When O-site C in free-standing SnO single layer is calculated with rev-vdW-DF2 (remark: such values missed their lab check), the E(+/2+) - E_VBM is 0.29 eV, the E_CBM - E(+/2+) is 2.76 eV, the vacuum-referenced (+2/+1) charge transition level is -5.30 eV, the E(0/+) - E_VBM is 0.92 eV, the donor ionization energy (0/+) is 2.13 eV and the vacuum-referenced (+1/0) charge transition level is -4.66 eV.